With DFT-r2SCAN, we obtain for Sc<sub>4</sub>P<sub>3</sub>S (Cmmm) a r2SCAN square-wire resistivity ρ (w = 8 nm, T = 300 K, any SOC correction included) of 29.0 μΩ cm, a Drude relaxation time at 300 K (r2SCAN, with any spin-orbit correction) of 21.3 fs, an electrical resistivity due to phonon scattering at 77 K in the Ziman approximation, using r2SCAN with any correction for spin-orbit interaction of 1.04 μΩ cm, a plasma frequency ω<sub>p</sub> (r²SCAN, with any spin-orbit correction) of 4.10 eV, a d ln ρ<sub>e</sub>-ph/dT at T = 300 K (r2SCAN, SOC-corrected where applicable) of 0.413 % per K and a maximum-to-minimum directional resistivity ratio of 1.02.
Calculations on Ni<sub>2</sub>TiIn (Fm-3m) with DFT-r2SCAN yield a r2SCAN square-wire resistivity ρ (w = 8 nm, T = 300 K, any SOC correction included) of 63.9 μΩ cm, a Drude relaxation time at 300 K (r2SCAN, with any spin-orbit correction) of 5.7 fs, an electrical resistivity due to phonon scattering at 77 K in the Ziman approximation, using r2SCAN with any correction for spin-orbit interaction of 11.18 μΩ cm, a plasma frequency ω<sub>p</sub> (r²SCAN, with any spin-orbit correction) of 3.93 eV, a d ln ρ<sub>e</sub>-ph/dT at T = 300 K (r2SCAN, SOC-corrected where applicable) of 0.348 % per K and a maximum-to-minimum directional resistivity ratio from r2SCAN with any spin-orbit coupling correction of 1.00.
Calculations on Pd5AgP (P4/mmm) (spin-orbit: if heavy) with DFT-r2SCAN yield a r2SCAN square-wire resistivity ρ (w = 8 nm, T = 300 K, any SOC correction included) of 24.1 μΩ cm.
Calculations on Y<sub>3</sub>Ni<sub>2</sub>Ga<sub>7</sub> (Cmmm) with DFT-r2SCAN yield a r2SCAN square-wire resistivity ρ (w = 8 nm, T = 300 K, any SOC correction included) of 33.3 μΩ cm, a Drude relaxation time at 300 K (r2SCAN, with any spin-orbit correction) of 8.4 fs, an electrical resistivity due to phonon scattering at 77 K in the Ziman approximation, using r2SCAN with any correction for spin-orbit interaction of 5.82 μΩ cm, a plasma frequency ω<sub>p</sub> (r²SCAN, with any spin-orbit correction) of 4.25 eV, a temperature coefficient of resistivity (TCR) due to electron-phonon scattering at 300 K of 0.353 % per K and a maximum-to-minimum directional resistivity ratio from r2SCAN with any spin-orbit coupling correction of 3.49.
With DFT-r2SCAN, we obtain for TiNb<sub>4</sub>C<sub>4</sub> (C2/m) (spin-orbit: if heavy) a r2SCAN square-wire resistivity ρ (w = 8 nm, T = 300 K, any SOC correction included) of 38.9 μΩ cm.
Calculations on Li2AgGa (F-43m) (spin-orbit: if heavy) with DFT-r2SCAN yield a r2SCAN square-wire resistivity ρ (w = 8 nm, T = 300 K, any SOC correction included) of 19.4 μΩ cm.
Calculations on ScMgMo (P4/nmm) with DFT-r2SCAN yield a r2SCAN square-wire resistivity ρ (w = 8 nm, T = 300 K, any SOC correction included) of 26.7 μΩ cm, a Drude relaxation time at 300 K (r2SCAN, with any spin-orbit correction) of 13.9 fs, an electrical resistivity due to phonon scattering at 77 K in the Ziman approximation, using r2SCAN with any correction for spin-orbit interaction of 2.70 μΩ cm, a plasma frequency ω<sub>p</sub> (r²SCAN, with any spin-orbit correction) of 4.03 eV, a d ln ρ<sub>e</sub>-ph/dT at T = 300 K (r2SCAN, SOC-corrected where applicable) of 0.375 % per K and a maximum-to-minimum directional resistivity ratio from r2SCAN with any spin-orbit coupling correction of 2.79.
Calculations on Er<sub>2</sub>Mg<sub>2</sub>Ru (I4/mmm) with DFT-r2SCAN yield a r2SCAN square-wire resistivity ρ (w = 8 nm, T = 300 K, any SOC correction included) of 18.5 μΩ cm, a Drude relaxation time at 300 K (r2SCAN, with any spin-orbit correction) of 19.1 fs, a phonon-limited electrical resistivity at 77 K from the Ziman formula of 1.83 μΩ cm, a plasma frequency ω<sub>p</sub> (r²SCAN, with any spin-orbit correction) of 4.73 eV, a d ln ρ<sub>e</sub>-ph/dT at T = 300 K (r2SCAN, SOC-corrected where applicable) of 0.361 % per K and a maximum-to-minimum directional resistivity ratio from r2SCAN with any spin-orbit coupling correction of 1.44.
With DFT-r2SCAN, we obtain for Zr2TiC3 (P-3m1) a r2SCAN square-wire resistivity ρ (w = 8 nm, T = 300 K, any SOC correction included) of 49.7 μΩ cm, a Drude relaxation time at 300 K (r2SCAN, with any spin-orbit correction) of 23.6 fs, an electrical resistivity due to phonon scattering at 77 K in the Ziman approximation, using r2SCAN with any correction for spin-orbit interaction of 0.87 μΩ cm, a plasma frequency ω<sub>p</sub> (r²SCAN, with any spin-orbit correction) of 3.45 eV, a temperature coefficient of resistivity (TCR) due to electron-phonon scattering at 300 K of 0.508 % per K and a maximum-to-minimum directional resistivity ratio from r2SCAN with any spin-orbit coupling correction of 1.11.
With DFT-r2SCAN, we obtain for Ca<sub>3</sub>Ga<sub>3</sub>Al (Imm2) (spin-orbit: if heavy) a r2SCAN square-wire resistivity ρ (w = 8 nm, T = 300 K, any SOC correction included) of 34.8 μΩ cm.
Calculations on B2 RuGa with DFT-r2SCAN yield a r2SCAN square-wire resistivity ρ (w = 8 nm, T = 300 K, any SOC correction included) of 16.2 μΩ cm, a Drude relaxation time at 300 K (r2SCAN, with any spin-orbit correction) of 8.0 fs, an electrical resistivity due to phonon scattering at 77 K in the Ziman approximation, using r2SCAN with any correction for spin-orbit interaction of 1.80 μΩ cm, a plasma frequency ω<sub>p</sub> (r²SCAN, with any spin-orbit correction) of 7.61 eV, a d ln ρ<sub>e</sub>-ph/dT at T = 300 K (r2SCAN, SOC-corrected where applicable) of 0.355 % per K and a maximum-to-minimum directional resistivity ratio of 1.00.
Calculations on Pd<sub>6</sub>Cd<sub>2</sub>B (Fm-3m) with DFT-r2SCAN yield a r2SCAN square-wire resistivity ρ (w = 8 nm, T = 300 K, any SOC correction included) of 23.1 μΩ cm, a Drude relaxation time at 300 K (r2SCAN, with any spin-orbit correction) of 33.5 fs, an electrical resistivity due to phonon scattering at 77 K in the Ziman approximation, using r2SCAN with any correction for spin-orbit interaction of 1.13 μΩ cm, a plasma frequency ω<sub>p</sub> (r²SCAN, with any spin-orbit correction) of 4.80 eV, a temperature coefficient of resistivity (TCR) due to electron-phonon scattering at 300 K of 0.364 % per K and a maximum-to-minimum directional resistivity ratio from r2SCAN with any spin-orbit coupling correction of 1.00.
With DFT-r2SCAN, we obtain for Y<sub>2</sub>B<sub>3</sub>C<sub>2</sub> (Cmmm) a r2SCAN square-wire resistivity ρ (w = 8 nm, T = 300 K, any SOC correction included) of 27.3 μΩ cm, a Drude relaxation time at 300 K (r2SCAN, with any spin-orbit correction) of 10.0 fs, an electrical resistivity due to phonon scattering at 77 K in the Ziman approximation, using r2SCAN with any correction for spin-orbit interaction of 1.36 μΩ cm, a plasma frequency ω<sub>p</sub> (r²SCAN, with any spin-orbit correction) of 4.74 eV, a d ln ρ<sub>e</sub>-ph/dT at T = 300 K (r2SCAN, SOC-corrected where applicable) of 0.477 % per K and a maximum-to-minimum directional resistivity ratio of 1.93.
With DFT-r2SCAN, we obtain for Zr<sub>3</sub>O (R-3c) (spin-orbit: if heavy) a r2SCAN square-wire resistivity ρ (w = 8 nm, T = 300 K, any SOC correction included) of 54.9 μΩ cm.
With DFT-r2SCAN, we obtain for B1 ZrC a r2SCAN square-wire resistivity ρ (w = 8 nm, T = 300 K, any SOC correction included) of 46.4 μΩ cm, a Drude relaxation time at 300 K (r2SCAN, with any spin-orbit correction) of 25.9 fs, an electrical resistivity due to phonon scattering at 77 K in the Ziman approximation, using r2SCAN with any correction for spin-orbit interaction of 0.92 μΩ cm, a plasma frequency ω<sub>p</sub> (r²SCAN, with any spin-orbit correction) of 3.22 eV, a temperature coefficient of resistivity (TCR) due to electron-phonon scattering at 300 K of 0.504 % per K and a maximum-to-minimum directional resistivity ratio from r2SCAN with any spin-orbit coupling correction of 1.00.
Calculations on InTi<sub>3</sub>N<sub>2</sub> (P6<sub>3</sub>/mmc) (spin-orbit: if heavy) with DFT-r2SCAN yield a r2SCAN square-wire resistivity ρ (w = 8 nm, T = 300 K, any SOC correction included) of 95.9 μΩ cm and a weight resistivity due to phonon scattering (T = 300 K) of 482.0 μΩ cm g/cm³.
Calculations on ScMg<sub>2</sub>Cu (I4/mmm) (spin-orbit: if heavy) with DFT-r2SCAN yield a r2SCAN square-wire resistivity ρ (w = 8 nm, T = 300 K, any SOC correction included) of 31.8 μΩ cm.
Calculations on Nb3P (I-4) with DFT-r2SCAN yield a r2SCAN square-wire resistivity ρ (w = 8 nm, T = 300 K, any SOC correction included) of 253.7 μΩ cm, a Drude relaxation time at 300 K (r2SCAN, with any spin-orbit correction) of 6.4 fs, an electrical resistivity due to phonon scattering at 77 K in the Ziman approximation, using r2SCAN with any correction for spin-orbit interaction of 37.22 μΩ cm, a plasma frequency ω<sub>p</sub> (r²SCAN, with any spin-orbit correction) of 1.71 eV, a d ln ρ<sub>e</sub>-ph/dT at T = 300 K (r2SCAN, SOC-corrected where applicable) of 0.370 % per K and a maximum-to-minimum directional resistivity ratio from r2SCAN with any spin-orbit coupling correction of 1.20.
Calculations on Sc<sub>2</sub>BC<sub>2</sub> (I4/mmm) with DFT-r2SCAN yield a r2SCAN square-wire resistivity ρ (w = 8 nm, T = 300 K, any SOC correction included) of 19.0 μΩ cm, a Drude relaxation time at 300 K (r2SCAN, with any spin-orbit correction) of 16.2 fs, an electrical resistivity due to phonon scattering at 77 K in the Ziman approximation, using r2SCAN with any correction for spin-orbit interaction of 0.92 μΩ cm, a plasma frequency ω<sub>p</sub> (r²SCAN, with any spin-orbit correction) of 3.86 eV, a d ln ρ<sub>e</sub>-ph/dT at T = 300 K (r2SCAN, SOC-corrected where applicable) of 0.493 % per K and a maximum-to-minimum directional resistivity ratio of 2.49.
With DFT-r2SCAN, we obtain for YNiGa<sub>4</sub> (Cmcm) a r2SCAN square-wire resistivity ρ (w = 8 nm, T = 300 K, any SOC correction included) of 31.0 μΩ cm, a Drude relaxation time at 300 K (r2SCAN, with any spin-orbit correction) of 9.7 fs, an electrical resistivity due to phonon scattering at 77 K in the Ziman approximation, using r2SCAN with any correction for spin-orbit interaction of 3.91 μΩ cm, a plasma frequency ω<sub>p</sub> (r²SCAN, with any spin-orbit correction) of 4.81 eV, a temperature coefficient of resistivity (TCR) due to electron-phonon scattering at 300 K of 0.354 % per K and a maximum-to-minimum directional resistivity ratio from r2SCAN with any spin-orbit coupling correction of 2.24.
With DFT-r2SCAN, we obtain for Nb<sub>2</sub>B<sub>3</sub> (Cmcm) a r2SCAN square-wire resistivity ρ (w = 8 nm, T = 300 K, any SOC correction included) of 18.4 μΩ cm, a Drude relaxation time at 300 K (r2SCAN, with any spin-orbit correction) of 12.9 fs, an electrical resistivity due to phonon scattering at 77 K in the Ziman approximation, using r2SCAN with any correction for spin-orbit interaction of 0.82 μΩ cm, a plasma frequency ω<sub>p</sub> (r²SCAN, with any spin-orbit correction) of 5.67 eV, a temperature coefficient of resistivity (TCR) due to electron-phonon scattering at 300 K of 0.458 % per K and a maximum-to-minimum directional resistivity ratio from r2SCAN with any spin-orbit coupling correction of 1.85.
With DFT-r2SCAN, we obtain for Ti3ON (R3c) a r2SCAN square-wire resistivity ρ (w = 8 nm, T = 300 K, any SOC correction included) of 78.1 μΩ cm, a Drude relaxation time at 300 K (r2SCAN, with any spin-orbit correction) of 7.0 fs, an electrical resistivity due to phonon scattering at 77 K in the Ziman approximation, using r2SCAN with any correction for spin-orbit interaction of 5.22 μΩ cm, a plasma frequency ω<sub>p</sub> (r²SCAN, with any spin-orbit correction) of 3.10 eV, a d ln ρ<sub>e</sub>-ph/dT at T = 300 K (r2SCAN, SOC-corrected where applicable) of 0.433 % per K and a maximum-to-minimum directional resistivity ratio from r2SCAN with any spin-orbit coupling correction of 1.19.
With DFT-r2SCAN, we obtain for CrB-type YGe a r2SCAN square-wire resistivity ρ (w = 8 nm, T = 300 K, any SOC correction included) of 20.3 μΩ cm, a Drude relaxation time at 300 K (r2SCAN, with any spin-orbit correction) of 11.6 fs, an electrical resistivity due to phonon scattering at 77 K in the Ziman approximation, using r2SCAN with any correction for spin-orbit interaction of 4.37 μΩ cm, a plasma frequency ω<sub>p</sub> (r²SCAN, with any spin-orbit correction) of 3.86 eV, a d ln ρ<sub>e</sub>-ph/dT at T = 300 K (r2SCAN, SOC-corrected where applicable) of 0.360 % per K and a maximum-to-minimum directional resistivity ratio of 6.70.
Calculations on Zr<sub>2</sub>N (P4<sub>2</sub>/mnm) with DFT-r2SCAN yield a r2SCAN square-wire resistivity ρ (w = 8 nm, T = 300 K, any SOC correction included) of 22.3 μΩ cm, a Drude scattering time τ at 300 K of 11.3 fs, an electrical resistivity due to phonon scattering at 77 K in the Ziman approximation, using r2SCAN with any correction for spin-orbit interaction of 2.68 μΩ cm, a ħω_p (r²SCAN) of 3.98 eV, a d ln ρ<sub>e</sub>-ph/dT at T = 300 K (r2SCAN, SOC-corrected where applicable) of 0.420 % per K and a maximum-to-minimum directional resistivity ratio from r2SCAN with any spin-orbit coupling correction of 2.81.
Calculations on Sc<sub>3</sub>TiN<sub>4</sub> (Cmmm) with DFT-r2SCAN yield a r2SCAN square-wire resistivity ρ (w = 8 nm, T = 300 K, any SOC correction included) of 26.8 μΩ cm, a Drude relaxation time at 300 K (r2SCAN, with any spin-orbit correction) of 15.1 fs, an electrical resistivity due to phonon scattering at 77 K in the Ziman approximation, using r2SCAN with any correction for spin-orbit interaction of 0.71 μΩ cm, a plasma frequency ω<sub>p</sub> (r²SCAN, with any spin-orbit correction) of 4.69 eV, a d ln ρ<sub>e</sub>-ph/dT at T = 300 K (r2SCAN, SOC-corrected where applicable) of 0.495 % per K and a maximum-to-minimum directional resistivity ratio from r2SCAN with any spin-orbit coupling correction of 1.18.
Calculations on Ba<sub>2</sub>LaO<sub>3</sub> (Immm) with DFT-r2SCAN yield a r2SCAN square-wire resistivity ρ (w = 8 nm, T = 300 K, any SOC correction included) of 51.1 μΩ cm, a Drude relaxation time at 300 K (r2SCAN, with any spin-orbit correction) of 9.4 fs, an electrical resistivity due to phonon scattering at 77 K in the Ziman approximation, using r2SCAN with any correction for spin-orbit interaction of 4.50 μΩ cm, a plasma frequency ω<sub>p</sub> (r²SCAN, with any spin-orbit correction) of 3.90 eV, a temperature coefficient of resistivity (TCR) due to electron-phonon scattering at 300 K of 0.381 % per K and a maximum-to-minimum directional resistivity ratio from r2SCAN with any spin-orbit coupling correction of 1.37.
Calculations on Nb<sub>2</sub>VC<sub>2</sub> (C2/c) (spin-orbit: if heavy) with DFT-r2SCAN yield a r2SCAN square-wire resistivity ρ (w = 8 nm, T = 300 K, any SOC correction included) of 43.2 μΩ cm.
Calculations on ordered YSe<sub>0.8</sub>S<sub>0.2</sub> (R-3m) (spin-orbit: if heavy) with DFT-r2SCAN yield a r2SCAN square-wire resistivity ρ (w = 8 nm, T = 300 K, any SOC correction included) of 60.6 μΩ cm.
Calculations on Ti<sub>2</sub>InN MAX phase with DFT-r2SCAN yield a r2SCAN square-wire resistivity ρ (w = 8 nm, T = 300 K, any SOC correction included) of 54.5 μΩ cm, a Drude relaxation time at 300 K (r2SCAN, with any spin-orbit correction) of 12.6 fs, an electrical resistivity due to phonon scattering at 77 K in the Ziman approximation, using r2SCAN with any correction for spin-orbit interaction of 2.89 μΩ cm, a plasma frequency ω<sub>p</sub> (r²SCAN, with any spin-orbit correction) of 3.40 eV, a temperature coefficient of resistivity (TCR) due to electron-phonon scattering at 300 K of 0.424 % per K and a maximum-to-minimum directional resistivity ratio from r2SCAN with any spin-orbit coupling correction of 1.09.
Calculations on Sc6AsS3 (P21/m) with DFT-r2SCAN yield a r2SCAN square-wire resistivity ρ (w = 8 nm, T = 300 K, any SOC correction included) of 158.9 μΩ cm, a Drude relaxation time at 300 K (r2SCAN, with any spin-orbit correction) of 11.4 fs, an electrical resistivity due to phonon scattering at 77 K in the Ziman approximation, using r2SCAN with any correction for spin-orbit interaction of 20.76 μΩ cm, a plasma frequency ω<sub>p</sub> (r²SCAN, with any spin-orbit correction) of 1.70 eV, a d ln ρ<sub>e</sub>-ph/dT at T = 300 K (r2SCAN, SOC-corrected where applicable) of 0.374 % per K and a maximum-to-minimum directional resistivity ratio from r2SCAN with any spin-orbit coupling correction of 1.41.
Calculations on La<sub>3</sub>ZnGaGe<sub>4</sub> (Cm) with DFT-r2SCAN yield a r2SCAN square-wire resistivity ρ (w = 8 nm, T = 300 K, any SOC correction included) of 91.5 μΩ cm, a Drude scattering time τ at 300 K of 18.4 fs, an electrical resistivity due to phonon scattering at 77 K in the Ziman approximation, using r2SCAN with any correction for spin-orbit interaction of 11.18 μΩ cm, a ħω_p (r²SCAN) of 2.11 eV, a d ln ρ<sub>e</sub>-ph/dT at T = 300 K (r2SCAN, SOC-corrected where applicable) of 0.351 % per K and a maximum-to-minimum directional resistivity ratio from r2SCAN with any spin-orbit coupling correction of 2.13.
With DFT-r2SCAN, we obtain for Ti<sub>6</sub>ON<sub>2</sub> (P-31m) (spin-orbit: if heavy) a r2SCAN square-wire resistivity ρ (w = 8 nm, T = 300 K, any SOC correction included) of 111.8 μΩ cm.